With DFT-PBEsol, we obtain for CaZn$_2$Si$_2$ in #139 a density of states N(E) averaged over approximately E$_F$ ± 0.4 eV of 0.234 states/eV per atom.
Calculations on YbNi$_4$As$_2$ in #136 with MS1 yield a density of states N(E) averaged over approximately E$_F$ ± 0.4 eV of 0.739 states/eV per atom.
With DFT-HSE06, we obtain for vanadium on the niobium site (site 2 of 3) in Nb$_3$WS$_8$ in #8 (1-in-9 replacement) a density of states N(E) averaged over approximately E$_F$ ± 0.4 eV of 0.183 states/eV per atom, a DOS spin polarization near E$_F$ of -76.72 % and a largest local spin magnetic moment μ$_{spin}$ of 1.653 Bohr magnetons.
Calculations on La substituting for Hf in Hf2S in P63/mmc (1 in 16) with DFT-r2SCAN yield a density of states N(E) averaged over approximately E$_F$ ± 0.4 eV of 0.377 states/eV per atom.
With DFT (LDA), we obtain for the $\mathrm{Ni_{Fe}}$ defect (next to 3 Fe and 5 Si) in Fe$_{11}$Si$_5$ in #221 (1-in-22 replacement) a density of states N(E) averaged over approximately E$_F$ ± 0.4 eV of 0.839 states/eV per atom, a DOS spin polarization near E$_F$ of 20.89 %, a total magnetic moment per cell of 25.24 Bohr magnetons and a largest local spin magnetic moment μ$_{spin}$ of 2.457 Bohr magnetons.
With DFT-HSE06, we obtain for TiMoCu in P4/nmm a density of states N(E) averaged over approximately E$_F$ ± 0.4 eV of 0.402 states/eV per atom.
Calculations on the $\mathrm{Cd_{Ga}}$ defect in Cr$_3$GaN in #166 (1-in-7 replacement) with mBEEF yield a density of states N(E) averaged over approximately E$_F$ ± 0.4 eV of 0.885 states/eV per atom.
Calculations on HfNi2As2 in P-3m1 with DFT (LDA) yield a density of states N(E) averaged over approximately E$_F$ ± 0.4 eV of 0.620 states/eV per atom.
Calculations on vanadium on the titanium site in TiNi$_7$ in #225 (1-in-4 replacement) with DFT-r2SCAN yield a density of states N(E) averaged over approximately E$_F$ ± 0.4 eV of 0.956 states/eV per atom, a DOS spin polarization near E$_F$ of -62.69 %, a total magnetic moment per cell of 11.61 Bohr magnetons and a largest local spin magnetic moment μ$_{spin}$ of 0.972 Bohr magnetons.
With rev-vdW-DF2, we obtain for Sb substituting for Zr in ZrTiSe4 in P2/m (1 in 4) a density of states N(E) averaged over approximately E$_F$ ± 0.4 eV of 0.292 states/eV per atom.
With r²SCAN+rVV10, we obtain for the $\mathrm{Pt_{Ni}}$ defect in Y$_2$Ni$_2$Ga in #71 (1-in-12 replacement) a density of states N(E) averaged over approximately E$_F$ ± 0.4 eV of 0.692 states/eV per atom.
With r²SCAN+SOC, we obtain for the $\mathrm{Ge_{Ta}}$[0] defect in Ta$_4$VGe$_3$ in #15 (supercell size: 32 atoms) a density of states N(E) averaged over approximately E$_F$ ± 0.4 eV of 0.490 states/eV per atom.